First-principles data

## CoTeS [P3m1]
r2SCAN+rVV10 results
absorption of a small sphere in water (400 to 700 nm): 17 μm²/μm³
absorption of a small sphere in water (700 to 1350 nm): 6.9 μm²/μm³

## Sc$_2$HfZr$_6$ [C2/m]
r²SCAN results
absorption of a small sphere in water (400 to 700 nm): 15 μm²/μm³
absorption of a small sphere in water (700 to 1350 nm): 4.7 μm²/μm³

## YScSn$_2$ [Pmc2$_1$]
r²SCAN results
absorption of a small sphere in water (400 to 700 nm): 13 μm²/μm³
absorption of a small sphere in water (700 to 1350 nm): 6.9 μm²/μm³

## Lu$_3$Ni$_2$Ge$_3$ [Cmcm]
r²SCAN results
absorption of a small sphere in water (400 to 700 nm): 15 μm²/μm³
absorption of a small sphere in water (700 to 1350 nm): 5.7 μm²/μm³

## Sr$_2$CaInO [P4/mmm]
r2SCAN+rVV10 results
absorption of a small sphere in water (400 to 700 nm): 18 μm²/μm³
absorption of a small sphere in water (700 to 1350 nm): 10 μm²/μm³

## Sr3Mg2Ag7 [R-3m]
r²SCAN results
absorption of a small sphere in water (400 to 700 nm): 46 μm²/μm³
absorption of a small sphere in water (700 to 1350 nm): 2.5 μm²/μm³

## YAg$_3$ [Pm-3n]
r²SCAN results
absorption of a small sphere in water (400 to 700 nm): 17 μm²/μm³
absorption of a small sphere in water (700 to 1350 nm): 2.5 μm²/μm³

## W$_5$Mo$_4$Cr [P4/mmm]
r²SCAN results
absorption of a small sphere in water (400 to 700 nm): 9.7 μm²/μm³
absorption of a small sphere in water (700 to 1350 nm): 4.3 μm²/μm³

## TiMo$_4$ [R-3m]
r²SCAN results
absorption of a small sphere in water (400 to 700 nm): 9.7 μm²/μm³
absorption of a small sphere in water (700 to 1350 nm): 3.2 μm²/μm³

## strontium monocarbide [C2/m]
r2SCAN+rVV10 results
absorption of a small sphere in water (400 to 700 nm): 36 μm²/μm³
absorption of a small sphere in water (700 to 1350 nm): 20 μm²/μm³

## Y$_4$PdAg$_2$Al [R-3m]
r²SCAN results
absorption of a small sphere in water (400 to 700 nm): 23 μm²/μm³
absorption of a small sphere in water (700 to 1350 nm): 8.2 μm²/μm³

## CaYAu$_3$ [Cmcm]
r²SCAN results
absorption of a small sphere in water (400 to 700 nm): 31 μm²/μm³
absorption of a small sphere in water (700 to 1350 nm): 6.1 μm²/μm³

## Mg$_2$Ag$_5$Sn [I4/mmm]
r²SCAN results
absorption of a small sphere in water (400 to 700 nm): 17 μm²/μm³
absorption of a small sphere in water (700 to 1350 nm): 1.8 μm²/μm³

## Y4In2O [I4/mmm]
r²SCAN results
absorption of a small sphere in water (400 to 700 nm): 24 μm²/μm³
absorption of a small sphere in water (700 to 1350 nm): 5.7 μm²/μm³

## La$_2$GeSe [P4/mmm]
r2SCAN+rVV10 results
absorption of a small sphere in water (400 to 700 nm): 17 μm²/μm³
absorption of a small sphere in water (700 to 1350 nm): 10 μm²/μm³

## La$_2$MgNi$_2$Al$_3$ [Cm]
r²SCAN results
absorption of a small sphere in water (400 to 700 nm): 17 μm²/μm³
absorption of a small sphere in water (700 to 1350 nm): 5.4 μm²/μm³

## Pd$_{15}$ZnBi$_4$ [P4/mmm]
r²SCAN results
absorption of a small sphere in water (400 to 700 nm): 12 μm²/μm³
absorption of a small sphere in water (700 to 1350 nm): 3.3 μm²/μm³

## YPt$_2$B$_2$ [C2/c]
r²SCAN results
absorption of a small sphere in water (400 to 700 nm): 17 μm²/μm³
absorption of a small sphere in water (700 to 1350 nm): 6.7 μm²/μm³

## Sc2Si [P4/nmm]
r²SCAN results
absorption of a small sphere in water (400 to 700 nm): 16 μm²/μm³
absorption of a small sphere in water (700 to 1350 nm): 4.5 μm²/μm³

## La$_2$InGa$_2$ [P4/mbm]
r²SCAN results
absorption of a small sphere in water (400 to 700 nm): 15 μm²/μm³
absorption of a small sphere in water (700 to 1350 nm): 4.4 μm²/μm³

## YMoGe [Pnma]
r²SCAN results
absorption of a small sphere in water (400 to 700 nm): 13 μm²/μm³
absorption of a small sphere in water (700 to 1350 nm): 4.7 μm²/μm³

## SrZnGe$_3$ [I4mm]
r²SCAN results
absorption of a small sphere in water (400 to 700 nm): 12 μm²/μm³
absorption of a small sphere in water (700 to 1350 nm): 3.4 μm²/μm³

## CaNiRuAs$_2$ [I-4m2]
r²SCAN results
absorption of a small sphere in water (400 to 700 nm): 22 μm²/μm³
absorption of a small sphere in water (700 to 1350 nm): 7.3 μm²/μm³

## Ti$_3$Ag [Pm-3n]
r²SCAN results
absorption of a small sphere in water (400 to 700 nm): 19 μm²/μm³
absorption of a small sphere in water (700 to 1350 nm): 3.2 μm²/μm³